Calculated properties

Formula	Symmetry	System	Theory	Remark	Result
α-quartz GeO2	P3121	N on O's site next to N on O's site, charge -1, spin 1/2, about C1 symmetry, nucleus: O with 2 Ge at 1.72 to 1.79 Å, 5.78 Å from the atom with the most spin	PBEsol on HSE06 geometries	this charge is never the stable one	¹⁷O hyperfine coupling (Axx + Ayy + Azz)/3 -10.9 MHz; A_dip(¹⁷O) (A∥ = A_iso + 2A_dip) -1.51 MHz; ¹⁷O quadrupolar coupling constant CQ -7.87 MHz; N↑ − N↓ in the atom's Voronoi cell 0.010 electrons
β-Ga2O3	C2/m	In_Ga-V_O pair, charge +1, spin 1/2, on the Ga site with 4 O at a mean 1.84 Å and the O site with 3 Ga at a mean 1.91 Å, about Cs symmetry, nucleus: O with 4 Ga at 1.92 to 2.08 Å, 3.99 Å from the atom with the most spin	DD-PBE0 on HSE06 geometries	this charge is never the stable one	¹⁷O hyperfine coupling (Axx + Ayy + Azz)/3 -21.8 MHz; A_dip(¹⁷O) (A∥ = A_iso + 2A_dip) -3.25 MHz; N↑ − N↓ in the atom's Voronoi cell 0.023 electrons
Si2N2O	Cmc21	B_Si-C_N pair, charge -1, spin 1/2, about C1 symmetry, nucleus: O with 2 Si at 1.62 to 1.64 Å, 2.8 Å from the atom with the most spin	PBEsol on HSE06 geometries	-	¹⁷O hyperfine coupling (Axx + Ayy + Azz)/3 -21.2 MHz; A_dip(¹⁷O) (A∥ = A_iso + 2A_dip) -3.19 MHz; ¹⁷O quadrupolar coupling constant CQ -4.98 MHz; N↑ − N↓ in the atom's Voronoi cell 0.024 electrons
monoclinic HfO2	P21/c	Ca on Hf's site next to N on O's site, charge -2, spin 1/2, on the O site with 4 Hf at a mean 2.20 Å, about C1 symmetry, nucleus: O with 2 Hf at 1.96 to 2.04 Å and 1 Ca at 2.21 Å, 2.69 Å from the atom with the most spin	DFT-HSE06	-	¹⁷O hyperfine coupling (Axx + Ayy + Azz)/3 -10.4 MHz; A_dip(¹⁷O) (A∥ = A_iso + 2A_dip) -4.54 MHz; ¹⁷O quadrupolar coupling constant CQ -0.99 MHz; η_EFG 0.57; N↑ − N↓ in the atom's Voronoi cell 0.025 electrons; PAW-sphere s spin population of the atom 0.001 electrons
zircon (ZrSiO4)	-	La_Zr, charge +1, spin 1, about C1 symmetry, nucleus: O with 1 Si at 1.68 Å, 1 Zr at 2.23 Å and 1 La at 2.60 Å, 5.15 Å from the atom with the most spin	DFT-HSE06	the defect's images may have set the spin's place	¹⁷O hyperfine coupling (Axx + Ayy + Azz)/3 -29.2 MHz; A_dip(¹⁷O) (A∥ = A_iso + 2A_dip) -41.9 MHz; ¹⁷O quadrupolar coupling constant CQ -8.76 MHz; η_EFG 0.82; N↑ − N↓ in the atom's Voronoi cell 0.527 electrons; PAW-sphere s spin population of the atom 0.011 electrons
α-Al2O3	R-3c	C_Al-Y_Al pair, charge +2, spin 1/2, about C1 symmetry, nucleus: O with 3 Al at 1.82 to 2.01 Å, with the most spin	DD-PBE0 on HSE06 geometries	-	¹⁷O hyperfine coupling (Axx + Ayy + Azz)/3 -51.7 MHz; A_dip(¹⁷O) (A∥ = A_iso + 2A_dip) -114 MHz; ¹⁷O quadrupolar coupling constant CQ -12.0 MHz; N↑ − N↓ in the atom's Voronoi cell 0.717 electrons
rutile TiO2	P42/mnm	Mg on Ti's site next to a vacancy of O, charge -1, spin 1/2, about C1 symmetry, nucleus: O with 3 Ti at 1.88 to 2.05 Å, 2.05 Å from the atom with the most spin, mean of 2 alike	PBEsol on HSE06 geometries	-	¹⁷O hyperfine coupling (Axx + Ayy + Azz)/3 3.42 MHz; A_dip(¹⁷O) (A∥ = A_iso + 2A_dip) -1.53 MHz; ¹⁷O quadrupolar coupling constant CQ 1.12 MHz; N↑ − N↓ in the atom's Voronoi cell 0.010 electrons
zinc oxide (ZnO)	-	Cu_Zn-Li_i pair, charge +1, spin 1/2, about C1 symmetry, nucleus: O with 4 Zn at 1.96 to 1.98 Å, 4.87 Å from the atom with the most spin	DD-PBE0 on HSE06 geometries	-	¹⁷O hyperfine coupling (Axx + Ayy + Azz)/3 -1.30 MHz; A_dip(¹⁷O) (A∥ = A_iso + 2A_dip) -0.68 MHz; ¹⁷O quadrupolar coupling constant CQ -0.38 MHz; N↑ − N↓ in the atom's Voronoi cell 0.003 electrons
HfSiO4	I41/amd	B_Si-Ti_Hf pair, charge 0, spin 1/2, about Cs symmetry, nucleus: O with 1 Si at 1.62 Å, 1 Hf at 2.09 Å and 1 Ti at 2.26 Å, 2.67 Å from the atom with the most spin, mean of 2 alike	DFT-HSE06	a lower, rearranged state exists	¹⁷O hyperfine coupling (Axx + Ayy + Azz)/3 -3.86 MHz; A_dip(¹⁷O) (A∥ = A_iso + 2A_dip) -3.03 MHz; ¹⁷O quadrupolar coupling constant CQ 3.16 MHz; η_EFG 0.61; N↑ − N↓ in the atom's Voronoi cell 0.015 electrons; PAW-sphere s spin population of the atom 0.001 electrons
magnesium oxide (MgO)	-	Cr_Mg, charge +1, spin 3/2, about Oh symmetry, nucleus: O with 1 Cr at 2.02 Å and 5 Mg at 2.12 to 2.21 Å, 2.02 Å from the atom with the most spin, mean of 6 alike	r2SCAN on HSE06 geometries	in a test radical the isotropic part was over 25% off the all-electron value	¹⁷O hyperfine coupling (Axx + Ayy + Azz)/3 -0.77 MHz; A_dip(¹⁷O) (A∥ = A_iso + 2A_dip) 1.46 MHz
hexagonal La2O3	-	Co_La, charge 0, spin 2, about Cs symmetry, nucleus: O with 1 Co at 1.95 Å and 3 La at 2.48 to 2.53 Å, 1.95 Å from the atom with the most spin	DFT-HSE06	-	¹⁷O hyperfine coupling (Axx + Ayy + Azz)/3 -11.2 MHz; A_dip(¹⁷O) (A∥ = A_iso + 2A_dip) 3.13 MHz; ¹⁷O quadrupolar coupling constant CQ -2.73 MHz; η_EFG 0.37; N↑ − N↓ in the atom's Voronoi cell 0.143 electrons; PAW-sphere s spin population of the atom 0.006 electrons
HfZrO4	Pc	La on Zr's site next to Si on Hf's site, polar orthorhombic phase, Hf and Zr in alternate (001) planes, charge 0, spin 1/2, about C1 symmetry, nucleus: O with 2 Hf at 2.09 to 2.22 Å, 1 O at 2.19 Å and 1 Zr at 2.20 Å, 2.19 Å from the atom with the most spin	DD-PBE0 on HSE06 geometries	a lower, rearranged state exists	¹⁷O hyperfine coupling (Axx + Ayy + Azz)/3 -62.5 MHz; A_dip(¹⁷O) (A∥ = A_iso + 2A_dip) -59.4 MHz; ¹⁷O quadrupolar coupling constant CQ -4.50 MHz; N↑ − N↓ in the atom's Voronoi cell 0.361 electrons
low quartz (SiO2)	-	Cd_Si, charge +1, spin 3/2, about C1 symmetry, nucleus: O with 2 Si at 1.61 to 1.63 Å, 5.04 Å from the atom with the most spin	DFT-HSE06	a lower, rearranged state exists	¹⁷O hyperfine coupling (Axx + Ayy + Azz)/3 -2.61 MHz; A_dip(¹⁷O) (A∥ = A_iso + 2A_dip) -6.42 MHz; ¹⁷O quadrupolar coupling constant CQ -5.00 MHz; η_EFG 0.63; N↑ − N↓ in the atom's Voronoi cell 0.102 electrons; PAW-sphere s spin population of the atom 0.002 electrons
monoclinic ZrO2	P21/c	Ga_Zr-Ga_Zr pair, charge -1, spin 1/2, about C1 symmetry, nucleus: O with 1 Ga at 1.98 Å and 1 Zr at 2.20 Å, with the most spin	DFT-HSE06	this charge is never the stable one	¹⁷O hyperfine coupling (Axx + Ayy + Azz)/3 -50.1 MHz; A_dip(¹⁷O) (A∥ = A_iso + 2A_dip) -122 MHz; ¹⁷O quadrupolar coupling constant CQ -13.8 MHz; η_EFG 0.54; N↑ − N↓ in the atom's Voronoi cell 0.816 electrons; PAW-sphere s spin population of the atom 0.012 electrons
antiferrodistortive SrTiO3	-	Mg_Ti-H_i pair, charge 0, spin 1/2, about C1 symmetry, nucleus: O with 1 H at 1.82 Å, 1 Ti at 1.86 Å, 1 Mg at 2.07 Å and 3 Sr at 2.71 to 2.92 Å, 2.76 Å from the atom with the most spin	DFT-HSE06	this charge is never the stable one; some of the distortion may be the host's own	¹⁷O hyperfine coupling (Axx + Ayy + Azz)/3 -10.6 MHz; A_dip(¹⁷O) (A∥ = A_iso + 2A_dip) -8.46 MHz; ¹⁷O quadrupolar coupling constant CQ 0.90 MHz; η_EFG 0.51; N↑ − N↓ in the atom's Voronoi cell 0.049 electrons; PAW-sphere s spin population of the atom 0.002 electrons
InGaZnO4	P2/m	Tc on Ga's site, Ga and Zn ordered in rows, charge 0, spin 2, about Cs symmetry, nucleus: O with 2 Zn at 1.94 to 1.95 Å, 1 Ga at 2.02 Å and 1 Tc at 2.20 Å, 2.2 Å from the atom with the most spin	DD-PBE0 on HSE06 geometries	-	¹⁷O hyperfine coupling (Axx + Ayy + Azz)/3 -22.0 MHz; A_dip(¹⁷O) (A∥ = A_iso + 2A_dip) -2.56 MHz; ¹⁷O quadrupolar coupling constant CQ 0.50 MHz; N↑ − N↓ in the atom's Voronoi cell 0.154 electrons
c-In2O3	-	Sn_In-O_i pair, charge 0, spin 1/2, on the In site with 6 O at a mean 2.19 Å, about C1 symmetry, nucleus: O with 1 Sn at 2.04 Å, 1 In at 2.11 Å and 1 O at 2.14 Å, part of the defect and with the most spin	PBEsol on HSE06 geometries	this charge is never the stable one	¹⁷O hyperfine coupling (Axx + Ayy + Azz)/3 -29.0 MHz; A_dip(¹⁷O) (A∥ = A_iso + 2A_dip) -80.3 MHz; ¹⁷O quadrupolar coupling constant CQ -8.34 MHz; N↑ − N↓ in the atom's Voronoi cell 0.515 electrons
rutile SnO2	P42/mnm	Sc_Sn, charge 0, spin 1/2, about Cs symmetry, nucleus: O with 2 Sn at 2.16 to 2.18 Å and 1 Sc at 2.26 Å, with the most spin	r2SCAN on HSE06 geometries	in a test radical the isotropic part was over 25% off the all-electron value	¹⁷O hyperfine coupling (Axx + Ayy + Azz)/3 -76.2 MHz; A_dip(¹⁷O) (A∥ = A_iso + 2A_dip) -96.1 MHz
aluminum nitride (AlN)	-	O_N-Zn_Al pair, charge +1, spin 1/2, about Cs symmetry, nucleus: O with 3 Al at 1.88 to 1.91 Å and 1 Zn at 2.15 Å, part of the defect, 3.34 Å from the atom with the most spin	DD-PBE0 on HSE06 geometries	-	¹⁷O hyperfine coupling (Axx + Ayy + Azz)/3 2.88 MHz; A_dip(¹⁷O) (A∥ = A_iso + 2A_dip) -0.69 MHz; ¹⁷O quadrupolar coupling constant CQ 0.78 MHz; N↑ − N↓ in the atom's Voronoi cell 0.000 electrons
C-type Y2O3	-	Al_Y-V_O pair, charge +1, spin 1/2, on the Y site with 6 O at a mean 2.28 Å, about C1 symmetry, nucleus: O with 4 Y at 2.20 to 2.36 Å, 6.09 Å from the atom with the most spin	DFT-HSE06	-	¹⁷O hyperfine coupling (Axx + Ayy + Azz)/3 -10.2 MHz; A_dip(¹⁷O) (A∥ = A_iso + 2A_dip) -1.41 MHz; ¹⁷O quadrupolar coupling constant CQ -0.76 MHz; η_EFG 0.36; N↑ − N↓ in the atom's Voronoi cell 0.010 electrons; PAW-sphere s spin population of the atom 0.001 electrons